crystal & system & method & remark & result \\
\hline
amorphous Ga-Zn-O with Ga:Zn = 2:1 & O atom (neighbours Ga at 1.83 Å (which has 4 O), Zn at 1.89 Å (3 O), Zn at 2.06 Å (4 O); 3.32 Å from the defect) at an O vacancy (charge 0; the missing O was bonded to 2 Ga and 1 Zn; nearest metals Ga at 1.2 Å, Ga at 1.5 Å, Zn at 2.7 Å, Ga at 3.5 Å and Zn at 3.6 Å), 1 eV broadening applied, energy calibrant: measured ZnO peak & LAK with a full core hole on r2SCAN geometries & not checked against measurements; a learned potential made the glass; includes a lasting rearrangement of the glass & O K-edge absorption cross section at the 1st of 3 peaks 1.08 Mb; X-ray absorption cross-section σ at the 2nd of 3 O K-edge peaks 0.89 Mb; absolute height of the 3rd of 3 oxygen K-edge absorption peaks 0.41 Mb \\
amorphous 2:3:1 indium-gallium-zinc oxide & O atom (neighbours Ga at 1.91 Å (which has 4 O), In at 2.14 Å (5 O), In at 2.38 Å (6 O), In at 2.39 Å (6 O)), melt-quench model no. 5, without defects, 1 eV smearing, energy calibration from the experimental ZnO peak position & LAK with a full core hole on r2SCAN geometries & not checked against measurements; a learned potential made the glass & O K-edge absorption cross section at the 1st of 3 peaks 1.30 Mb; X-ray absorption cross-section σ at the 2nd of 3 O K-edge peaks 0.62 Mb; absolute height of the 3rd of 3 oxygen K-edge absorption peaks 0.55 Mb \\
a-InGaZnO$_{4}$ (low density, 5.24 g/cc) & O atom (of a hydroxyl; neighbours Ga at 1.96 Å (which has 4 O), Zn at 2.04 Å (5 O), In at 2.52 Å (6 O); H at 0.984 Å; 0.98 Å from the defect) at interstitial H (charge +1; as a hydroxyl; nearest metals Ga at 2.4 Å, Zn at 2.5 Å, In at 2.9 Å, Zn at 2.9 Å and Zn at 3.0 Å), 1 eV broadening applied, energy calibrant: measured ZnO peak & r2SCAN with a full core hole & not checked against measurements; a learned potential made the glass; includes a lasting rearrangement of the glass & X-ray absorption cross section at the single peak of the oxygen K edge 1.60 Mb \\
amorphous Ga-Zn-O with Ga:Zn = 5:1 & O atom (of a hydroxyl; neighbours Ga at 1.85 Å (which has 4 O), Zn at 2.01 Å (5 O); H at 0.966 Å; 0.97 Å from the defect) at interstitial H (charge +1; as a hydroxyl; nearest metals Ga at 2.5 Å, Zn at 2.6 Å, Ga at 2.8 Å, Ga at 3.4 Å and Zn at 3.5 Å), 1 eV broadening applied, energy calibrant: measured ZnO peak & r2SCAN with a full core hole & not checked against measurements; a learned potential made the glass; includes a lasting rearrangement of the glass & O K-edge absorption cross section at the 1st of 4 peaks 1.20 Mb; X-ray absorption cross-section σ at the 2nd of 4 O K-edge peaks 1.17 Mb; absolute height of the 3rd of 4 oxygen K-edge absorption peaks 0.51 Mb; O K-edge XAS peak cross-section (peak 4 of 4) 0.47 Mb \\
amorphous In-Ga oxide (In:Ga = 1:5) & O atom (neighbours Ga at 1.87 Å (which has 4 O), Ga at 1.88 Å (4 O), Ga at 1.97 Å (4 O); 1.99 Å from the defect) at an O vacancy (charge +2; the missing O was bonded to 1 In and 2 Ga; nearest metals Ga at 2.1 Å, Ga at 2.3 Å, In at 2.4 Å, Ga at 3.1 Å and Ga at 3.2 Å), 1 eV broadening, energy scale calibrated to ZnO's measured peak & r2SCAN with a full core hole & not checked against measurements; a learned potential made the glass; includes a lasting rearrangement of the glass & O K-edge absorption cross section at the 1st of 2 peaks 1.53 Mb; X-ray absorption cross-section σ at the 2nd of 2 O K-edge peaks 0.82 Mb \\
amorphous In-Ga-Zn oxide (In:Ga:Zn = 1:3:2) & O atom (neighbours Ga at 1.87 Å (which has 4 O), Zn at 2.02 Å (5 O), Zn at 2.04 Å (4 O)), defect-free, quenched sample 7, 1 eV broadening, energy scale calibrated to ZnO's measured peak & r2SCAN with a full core hole & not checked against measurements; a learned potential made the glass & O K-edge absorption cross section at the 1st of 6 peaks 1.34 Mb; X-ray absorption cross-section σ at the 2nd of 6 O K-edge peaks 0.74 Mb; absolute height of the 3rd of 6 oxygen K-edge absorption peaks 0.61 Mb; O K-edge XAS peak cross-section (peak 4 of 6) 0.56 Mb; O K-edge XAS peak cross-section (peak 5 of 6) 0.46 Mb; O K-edge XAS peak cross-section (peak 6 of 6) 0.46 Mb \\
amorphous Ga-Zn-O with Ga:Zn = 1:5 & O atom (neighbours Zn at 1.83 Å (which has 3 O), Zn at 1.89 Å (5 O), Zn at 1.94 Å (4 O); 3.22 Å from the defect) at an O vacancy (charge +2; the missing O was bonded to 4 Zn; nearest metals Zn at 2.3 Å, Zn at 2.7 Å, Zn at 2.8 Å, Zn at 3.4 Å and Zn at 3.7 Å), 1 eV broadening applied, energy calibrant: measured ZnO peak & r2SCAN with half a core hole & not checked against measurements; a learned potential made the glass & O K-edge absorption cross section at the 1st of 4 peaks 0.67 Mb; X-ray absorption cross-section σ at the 2nd of 4 O K-edge peaks 1.05 Mb; absolute height of the 3rd of 4 oxygen K-edge absorption peaks 0.67 Mb; O K-edge XAS peak cross-section (peak 4 of 4) 0.51 Mb \\
amorphous In-Ga-Zn oxide (In:Ga:Zn = 1:1:2) & O atom (neighbours Ga at 1.91 Å (which has 4 O), Ga at 1.98 Å (4 O), In at 2.19 Å (5 O), In at 2.26 Å (6 O); 2.0 Å from the defect) at an O vacancy (charge +2; the missing O was bonded to 1 In and 2 Ga; nearest metals Ga at 1.8 Å, In at 2.4 Å, Ga at 2.7 Å, Ga at 3.2 Å and In at 3.6 Å), 1 eV broadening, energy scale calibrated to ZnO's measured peak & r2SCAN with a full core hole & not checked against measurements; a learned potential made the glass & O K-edge absorption cross section at the 1st of 2 peaks 1.61 Mb; X-ray absorption cross-section σ at the 2nd of 2 O K-edge peaks 0.76 Mb \\
amorphous 2:1:3 indium-gallium-zinc oxide & O atom (neighbours Zn at 2.01 Å (which has 4 O), In at 2.19 Å (6 O), In at 2.21 Å (6 O), In at 2.23 Å (6 O)), melt-quench model no. 1, without defects, 1 eV smearing, energy calibration from the experimental ZnO peak position & LAK with a full core hole on r2SCAN geometries & not checked against measurements; a learned potential made the glass & O K-edge absorption cross section at the 1st of 3 peaks 1.04 Mb; X-ray absorption cross-section σ at the 2nd of 3 O K-edge peaks 0.91 Mb; absolute height of the 3rd of 3 oxygen K-edge absorption peaks 0.74 Mb \\
amorphous 1:4:1 indium-gallium-zinc oxide & O atom (neighbours Ga at 1.81 Å (which has 4 O), Ga at 1.88 Å (5 O), Zn at 2.07 Å (5 O)), melt-quench model no. 5, without defects, 1 eV smearing, energy calibration from the experimental ZnO peak position & LAK with a full core hole on r2SCAN geometries & not checked against measurements; a learned potential made the glass & O K-edge absorption cross section at the 1st of 4 peaks 0.89 Mb; X-ray absorption cross-section σ at the 2nd of 4 O K-edge peaks 0.91 Mb; absolute height of the 3rd of 4 oxygen K-edge absorption peaks 0.59 Mb; O K-edge XAS peak cross-section (peak 4 of 4) 0.43 Mb \\
amorphous 3:2:1 indium-gallium-zinc oxide & O atom (neighbours Ga at 1.84 Å (which has 4 O), Ga at 2.08 Å (6 O), In at 2.13 Å (4 O), In at 2.39 Å (6 O)), melt-quench model no. 5, without defects, 1 eV smearing, energy calibration from the experimental ZnO peak position & r2SCAN with a full core hole & not checked against measurements; a learned potential made the glass & O K-edge absorption cross section at the 1st of 3 peaks 0.87 Mb; X-ray absorption cross-section σ at the 2nd of 3 O K-edge peaks 1.13 Mb; absolute height of the 3rd of 3 oxygen K-edge absorption peaks 0.96 Mb \\
amorphous In-Zn-O with In:Zn = 1:2 & O atom (neighbours Zn at 1.92 Å (which has 4 O), Zn at 1.95 Å (4 O), Zn at 1.96 Å (4 O), Zn at 2.01 Å (4 O)), melt-quench model no. 2, without defects, 1 eV smearing, energy calibration from the experimental ZnO peak position & LAK with a full core hole on r2SCAN geometries & not checked against measurements; a learned potential made the glass & O K-edge absorption cross section at the 1st of 4 peaks 1.08 Mb; X-ray absorption cross-section σ at the 2nd of 4 O K-edge peaks 0.80 Mb; absolute height of the 3rd of 4 oxygen K-edge absorption peaks 0.48 Mb; O K-edge XAS peak cross-section (peak 4 of 4) 0.39 Mb \\